Computed values

Cu substituting for Ru at the coincidence interface of RuAl(110) with O-terminated α-quartz SiO2(0001), one solute atom per 1.26 nm², matched at 10:6 surface cells, rotated by 0°, SiO2 strained by 1.1% and -1% / RPBE (remark: not checked against measurements; an idealized interface, with no sites tried inside the SiO2; the partner has distorted; the host has moments that may be an artifact; the interface was relaxed in a higher electronic state) / E_seg,min (from a substitutional site in bulk RuAl, negative if bound) -1.11 eV
amorphous In₂O₃, O atom (bonded to 4 In; 2.96 Å from the defect) at interstitial H (charge +1; as a hydroxyl; nearest metals In at 2.6 Å, In at 2.6 Å, In at 2.6 Å, In at 2.7 Å and In at 2.8 Å) / r²SCAN (remark: not checked against measurements; a learned potential made the glass; without the cell's charged background, about 0.2 eV higher per unit of positive charge; with the core hole its sign may differ) / initial-state contribution to the O 1s binding energy shift from the average over O atoms in the defect-free film 0.05 eV / ΔEB(O 1s, initial state) with respect to the same site in the defect-free cell -0.02 eV
rhombohedral dibismuth triselenide, Ag dopant on a Bi site (Ag_Bi) / DD-RSH-CAM / minimum Ag–Se interatomic distance in charge state -2 2.62 Å / distance of the Ag atom from the lattice site, charge -2 1.02 Å
Sb(NCO)₂⁺ + NCO⁻ channel in the electron-impact ion-pair dissociation of gas-phase Sb(NCO)₃ / ωB97M-V//ωB97X-D3(BJ) (remark: not checked against measurements) / thermochemical reaction threshold ΔE(0 K) 7.87 eV
reaction Pt(CH3)2(cod)(g) + 25/4 O2(g) → Pt(s) + 10 CO(g) + 13/2 H2(g) + 5/2 H2O(g), cod: 1,5-cyclooctadiene / r2SCAN+rVV10//rev-vdW-DF2 (remark: this method missed its lab check, putting depositions too far uphill) / electronic reaction energy ΔEr -11.38 eV / Gibbs free energy of reaction at 200 °C and 1 bar partial pressure of each gas -21.25 eV / Gibbs free energy of reaction at 300 °C and 1 bar partial pressure of each gas -22.97 eV / Gibbs free energy of reaction at 400 °C and 1 bar partial pressure of each gas -24.69 eV
Al₃Ni₂ in P3̄m1, #164, Cu dopant on a Ni site (Cu_Ni) / r²SCAN (remark: not checked against measurements) / Cu impurity formation energy, referenced to bulk Cu and bulk Ni 0.79 eV
Ti (titanium) in P6₃/mmc, #194, interstitial S atom (Sᵢ), ground-state site, S–Ti coordination number 6, sulfur uptake from H₂S with H₂ evolution / RPBE on rescaled r2SCAN geometries (remark: not checked against measurements) / energy of solution ΔE_sol (ZPE not included) -1.33 eV / dissolution energy with r2SCAN zero-point correction -1.39 eV
amorphous mixed oxide of indium, gallium and zinc in the atomic proportions 5:1:3, O atom (bonded to 3 In; 1.46 Å from the defect) at interstitial H (charge +1; as a hydroxyl; nearest metals In at 2.6 Å, In at 2.6 Å, In at 2.7 Å, In at 2.7 Å and In at 2.8 Å) / LAK on r2SCAN geometries (remark: such values missed their lab check; a learned potential made the glass; the sign means little, as η is near 1) / ¹⁷O quadrupole coupling constant (C_Q) -1.97 MHz
amorphous indium gallium oxide with an atomic In:Ga ratio of 2:1, In atom (with a share of the trapped electrons; neighbours O at 2.07, 2.19, 2.39, 2.43 and 2.49 Å; nearest metal Ga at 2.71 Å; 2.65 Å from the defect) at interstitial H (charge -1; as a hydroxyl; nearest metals Ga at 2.3 Å, Ga at 2.4 Å, In at 2.6 Å, In at 2.8 Å and Ga at 3.0 Å) / LAK ΔSCF on r2SCAN geometries (remark: not checked against measurements; a learned potential made the glass; it may ionize in a larger cell; metals trap two of the electrons, and in HSE06 such forms are almost never as stable as charge +1; includes a lasting rearrangement of the glass; without the cell's charged background, about 0.2 eV higher per unit of positive charge) / In 3d core-level binding energy shift relative to the In average in the defect-free film -0.58 eV
aqueous [Ag(C2H8N2)2]⁺, roughly tetrahedral, singlet, ligand bound by 4 amine N; ligand, in any protonation state: ethylenediamine / ωB97M-V/SMD//B3LYP-D4 with no outer waters / intrinsic atomic orbital (IAO) charge of the Ag atom 0.65 e / mean intrinsic atomic orbital charge per ethylenediamine ligand 0.18 e / charge of the most positive hydrogen atom in the intrinsic atomic orbital basis 0.317 e
zinc-blende GaAs in F-43m, Te on As's site next to a vacancy of Ga, charge 0, spin 1, about C3v symmetry, nucleus: As with 4 Ga at 2.45 to 2.48 Å, 4.12 Å from the atom with the most spin, mean of 6 alike / HSE06 (remark: the ground state is unsure; probably depends on the cell's size; the isotropic part lacks core polarization; in a test radical the isotropic part was over 25% off the all-electron value) / smallest-magnitude principal value of the ⁷⁵As hyperfine tensor -2.26 MHz / principal HFCC A(⁷⁵As), intermediate in magnitude -2.67 MHz / ⁷⁵As A-tensor principal value A3 (ordered by increasing magnitude) 24.1 MHz
reaction Ru(EtCp)(dmpd)* → Ru(EtCp)* + dmpd* on Ru(10-15) precovered with 5.9 CO per nm², 1.69 nm² cell, dmpd: 2,4-dimethylpentadienyl / harmonic transition-state theory on RPBE//rev-vdW-DF2 (remark: the barrier may be too high, as the path starts above the reactants' lowest state; only an estimate, as no saddle converged; may be too fast, as any rise to the separated fragments isn't counted; the reactant is unbound in this method, so this means little) / base-10 logarithm of the forward reaction rate constant in s⁻¹ at 200 °C 13.0 / base-10 logarithm of the forward reaction rate constant in s⁻¹ at 300 °C 13.1 / base-10 logarithm of the forward reaction rate constant in s⁻¹ at 400 °C 13.1
amorphous mixed oxide of indium, gallium and zinc in the atomic proportions 1:4:1, O atom (bonded to 2 In and 1 Ga at 1.83 to 2.11 Å), defect-free, melt-quenched sample 6 / r²SCAN (remark: such values missed their lab check; a learned potential made the glass) / ¹⁷O quadrupole coupling constant (C_Q) 4.68 MHz / quadrupolar asymmetry parameter ηQ 0.33
substitutional I at a top-layer Si site of the Si/Ti-terminated TiSi(210) surface, setting with a > c > b, off-site relaxation of I / r2SCAN+rVV10 on rescaled rev-vdW-DF2 geometries (remark: the same calculation in rev-vdW-DF2 missed its lab check on pure metals) / I_Si defect formation energy with chemical potentials fixed by gas-phase HI minus ½ H₂ for I and the elemental solid for Si -0.69 eV / impurity segregation energy, E(this site) − E(same site type 5.0 Å deep) -4.77 eV
unpassivated Si(100) reconstructed into asymmetric dimers with p(2×2) periodicity, band of the Si-Si stretch of Si bonded to three C and Si (mixed with the motion of the slab's own bonds; one mode per cell) at the reacting site after the step SiMe3Cl → SiMe3* + Cl*, 1.2 nm² per periodic cell / rev-vdW-DF2 (remark: not checked against measurements; the product may have lower forms) / out-of-plane IR intensity per cell 0.4 km/mol
NiSi₂ (nickel disilicide), [112̄]-oriented open step edge on the (111) face, fluorite structure, unreconstructed, terraces terminated by a complete Si-Ni-Si trilayer, single-layer step, from vicinal (375) with terrace width 9.5 Å, third most stable edge termination in PBEsol at mid-range chemical potentials, lowest-coordinated atom 4-fold Ni, Si deficit of 1 per period relative to bulk plus terraces / PBEsol (remark: the same calculation in r2SCAN+rVV10 missed its lab check) / ledge energy per edge period with μ at the mean of its pure-element bounds 1388 meV / E_step per unit length (μ midway between the pure-element limits) 210.2 meV/Å / step formation energy per period in the Ni-rich limit (μ_Ni of pure Ni) 1050 meV / step formation energy per period in the Si-rich limit (μ_Si of pure Si) 1726 meV
gas-phase protolysis MoCp2Cl2 + CH3OH → Mo(CH3O)Cp2Cl + HCl / ωB97X-D3(BJ) / S(TS) − S(separated reactants) at 298 K and 1 bar on the singlet spin surface -173.1 J/(mol K) / vibrational zero-point component of Δ‡H on the singlet PES referenced to the separated reactants 4.1 kJ/mol
regular O atom near the interface of amorphous SiO2 on rutile SnO2(101), 0.3 Å into the rutile SnO2 from interface 1, total charge +1, reaction: O-H → H on another O, sought towards the channel's middle / HISS + transition-state theory with a kT/h prefactor (remark: one path at one site in one model; not checked against measurements) / log10(k_rev/s⁻¹) with zero-point energy correction at 125 °C -1.4 / log10(k_rev/s⁻¹) with zero-point energy correction at 400 °C 4.7
Cu(cyclo[CCHCHCHCH]) adsorbed on Al/Cu-terminated η2-CuAl(001) (axes b < c < a) / rev-vdW-DF2 / shortest Cu_ads–Cu_surf distance 2.38 Å / shortest Cu–Al bond length between adsorbate and surface 2.50 Å / shortest C–Al bond length between adsorbate and surface 1.97 Å / longest Cu-C bond length in the adsorbate 2.29 Å / max. C-C bond length (adsorbate) 1.44 Å
the gas-phase ion-pair formation e⁻ + AlCl(NMe2) → AlCl⁻ + NMe2⁺ (rearranged) + e⁻ / ωB97M-V//ωB97X-D3(BJ) (remark: not checked against measurements) / thermochemical reaction threshold ΔE(0 K) 7.44 eV
V2N in P-31m, Be migration by the vacancy mechanism, on V's site, paired with a vacancy of V / PBEsol on r2SCAN geometries (remark: the same calculation in r2SCAN missed its lab check; a structure wasn't relaxed in its final electronic state) / activation energy for diffusion with a frozen-in vacancy concentration 2.20 eV
fluorinated (1̄11)-oriented slab of monoclinic ZrO₂ with 18.0 × 10¹⁴ fluorine atoms per cm², reaction Zr(tfac)2* + 2 F* → Zr vacancy + ZrF2(tfac)2(g) (tfac = trifluoroacetylacetonate) at a top Zr atom (originally bonded to 6 F; already out on the surface, 6.4 Å from its lattice site), surface: rebuilt, cell area: 1.33 nm² / RPBE//r2SCAN+rVV10 (remark: not checked against measurements; crowded by its periodic images; the surface has many rebuilt forms, and lower ones may exist; the surface is metastable, as it has a lower form) / ΔE_des of the etch product 0.32 eV
zircon-type ZrSiO₄, La–La defect pair (La_Zr–La_Zr), charge -1, spin 1/2, about Cs symmetry, nucleus: La with 8 O at 2.27 to 2.49 Å, part of the defect, 2.39 Å from the atom with the most spin / HSE06 / site spin magnetisation (Voronoi-cell integration) 0.006 electrons / PAW-sphere s spin population of the atom 0.001 electrons / p contribution to the site's PAW-sphere spin magnetisation 0.014 electrons / d-orbital spin population in the atom's PAW sphere -0.008 electrons
non-crystalline InGaZnO₄ formed by cooling at 270 kelvin per picosecond, O atom (bonded to 3 In and 1 Zn; 3.23 Å from the defect) at an O vacancy with one H 2.3 Å away (charge -1; as H on metal; the missing O was bonded to 2 In and 2 Zn; the metals nearest to the vacant site are Zn at 1.6 Å, In at 1.8 Å, Zn at 1.9 Å, In at 2.3 Å and Ga at 3.4 Å) / r²SCAN (remark: not checked against measurements; a learned potential made the glass; it may ionize in a larger cell; metals trap two of the electrons, and in HSE06 such forms are almost never as stable as charge +1; without the cell's charged background, about 0.2 eV higher per unit of positive charge; with the core hole its sign may differ) / initial-state contribution to the O 1s binding energy shift from the average over O atoms in the defect-free film -0.07 eV / ΔEB(O 1s, initial state) with respect to the same site in the defect-free cell -0.24 eV
amorphous Ga-Zn oxide (Ga:Zn = 5:1), Ga atom (neighbours O at 1.83, 1.87 and 1.89 Å; H at 1.56 Å; nearest metal Ga at 3.01 Å; 1.56 Å from the defect) at an O vacancy with one H 3.9 Å away (charge +1; as H on metal; the missing O was bonded to 3 Ga; the metals nearest to the vacant site are Ga at 1.8 Å, Ga at 2.1 Å, Ga at 2.4 Å, Ga at 2.9 Å and Ga at 3.2 Å) / HSE06 ΔSCF on r2SCAN geometries (remark: not checked against measurements; a learned potential made the glass; without the cell's charged background, about 0.2 eV higher per unit of positive charge) / Ga 2p core-level binding energy shift relative to the Ga average in the defect-free film 0.02 eV
isolated ZnO(101̄0) slab of 6 cation planes built from the P6_3mc wurtzite phase, Ga,N co-doped 2×1 cell, 1 Ga on Zn and 1 N on O per 34 Å² cell, bare, dopants in the second cation layer / r2SCAN+rVV10 (remark: not checked against measurements) / solution energy (taking up β-Ga2O3 and NH3 and giving off wurtzite ZnO and H2O) 1.461 eV per Ga / doping-induced change in the vacuum level difference (dopant-side surface minus opposite surface) -0.15 eV
amorphous mixed oxide of indium, gallium and zinc in the atomic proportions 1:1:4, Zn atom (bonded to 4 O at 1.88 to 1.99 Å), defect-free, melt-quenched sample 6 / r²SCAN (remark: such values missed their lab check; a learned potential made the glass) / electric quadrupole interaction constant C_Q(⁶⁷Zn) -16.6 MHz / quadrupolar asymmetry parameter ηQ 0.13
rock salt AlN with Sr on 4.17% of the cation sites and Zr on 4.17% of the cation sites, stress-free, one quasi-random Al44Sr2Zr2N48 cell / HSE06 on r2SCAN+rVV10 geometries (remark: not checked against measurements) / valence band offset relative to the wurtzite phase (anion-aligned) 0.37 eV / CBO with respect to the wurtzite phase (anion-aligned, positive if higher than in wurtzite) -0.37 eV
Si dangling bond (backed by two N and one O) with Al in place of the Si near the interface of SiO2 on Si3N4, d_int = 0.7 Å (in a-Si₃N₄, from interface #2) / r²SCAN (remark: one site in one model; includes a wider rearrangement of the stack; not checked against measurements) / passivation reaction energy (negative if exothermic) exchanging atoms with fcc Al and Si (Fermi level at mid-gap of amorphous Si3N4) -2.00 eV
interstitial hydrogen in amorphous indium hafnium zinc oxide (In:Hf:Zn = 3:1:2), sample-averaged, EF = CBM, ½H₂ reference / HISS (remark: a learned potential made the glass; not checked against measurements) / formation energy at the most stable site in charge state +1 -0.60 eV / energy of formation at the most favourable site (charge -1, only the hydride included at -1) -0.04 eV
amorphous In-Ga-Zn oxide (In:Ga:Zn = 4:1:1), O atom (bonded to 2 In and 1 Ga; 3.15 Å from the defect) at an O vacancy holding one H (charge +1; as H on metal; the missing O was bonded to 4 In; nearest metals In at 2.1 Å, In at 2.3 Å, In at 2.5 Å, In at 2.6 Å and Ga at 3.3 Å) / r²SCAN (remark: such values missed their lab check; a learned potential made the glass) / ¹⁷O quadrupole coupling constant (C_Q) 5.12 MHz / quadrupolar asymmetry parameter ηQ 0.31
WC in P-6m2, Ar migration by the interstitial mechanism, at rest Ar takes a site of C and pushes that atom out / r²SCAN (remark: not checked against measurements; the small cell strains the interstitial, raising its energy; the small cell strains the saddle, raising its energy) / classical energy barrier to three-dimensional migration (no ZPE) 2.97 eV / migration energy for three-dimensional diffusion including zero-point energy 2.97 eV